Calculated properties

monoclinic U2ScCs3Se6 in C2/m, no. 12 by r2SCAN+rVV10 => site moments (Sc) 0.10 μB, site moments (U) 2.64 μB
trigonal Am2TlCl6 in P-31m, no. 162 by r2SCAN+rVV10 => site moments (Am) 6.15 μB
orthorhombic Pu2CaF11 in Ibam, no. 72 by r2SCAN+U => site moments (Pu) 3.14 μB
hexagonal PuCeCl6 in P-6, no. 174 by r2SCAN+U => site moments (Ce) 0.99 μB, site moments (Pu) 4.80 μB
tetragonal PtPd3Ni4 in I4/mmm, no. 139 by r2SCAN => site moments (Ni) 0.98 μB, site moments (Pt) 0.42 μB
orthorhombic CoYbH4 in Cmcm, no. 63 by r2SCAN => site moments (Yb) -0.32 μB, site moments (Co) 1.06 μB
hexagonal GaPtMn in P-6m2, no. 187 by r2SCAN => site moments (Mn) 4.09 μB, site moments (Pt) 0.18 μB, site moments (Ga) -0.06 μB
Tl2HgVCl6 in I4/m by r2SCAN+U+rVV10 => site moments (V) 2.46 μB
orthorhombic IrMnGe2 in Pmmn, no. 59 by r2SCAN => site moments (Mn) 3.24 μB, site moments (Ir) 0.12 μB
triclinic Mn8WZr3 in P1, no. 1 by r2SCAN => site moments (W) -0.19 μB
cubic AlWRu2 in Fm-3m, no. 225 by r2SCAN => site moments (Ru) 0.23 μB, site moments (W) 0.08 μB
trigonal Nb2EuRa3O9 in P-3m1, no. 164 by r2SCAN => site moments (Eu) 6.44 μB, site moments (Nb) 0.08 μB
Th6Mn23-type Fe23Yb6 by r2SCAN => site moments (Yb) 0.30 μB
Y4ZnBi in F-43m by r2SCAN => site moments (Bi) -0.05 μB
cubic NpAlBa2S6 in Fm-3m, no. 225 by r2SCAN => site moments (Np) 2.35 μB, site moments (S) -0.08 μB
orthorhombic FeMg2Sc6 in Amm2, no. 38 by r2SCAN => site moments (Mg) -0.08 μB, site moments (Fe) 2.13 μB
hexagonal gadolinium(III) chloride (GdCl3) in P63/m, no. 176 by r2SCAN => site moments (Gd) 6.98 μB
FeCo2Pt6 in Fmmm by r2SCAN => site moments (Fe) 3.42 μB, site moments (Co) 2.19 μB
orthorhombic IrCo2 in Pnma, no. 62 by r2SCAN => site moments (Ir) 0.78 μB
cubic MnCr2Ti in F-43m, no. 216 by r2SCAN => site moments (Ti) -0.65 μB, site moments (Mn) 2.28 μB
tetragonal ZnYCa2 in P4mm, no. 99 by r2SCAN => site moments (Y) 0.23 μB
tetragonal NiTi4Ge3 in I4/mcm, no. 140 by r2SCAN => site moments (Ti) 0.58 μB, site moments (Ni) 0.37 μB
KMoH2Br8 in P-1 by r2SCAN+U+rVV10 => site moments (Mo) 1.11 μB
Ta5Mo4Co in P4/mmm by r2SCAN => site moments (Co) 1.56 μB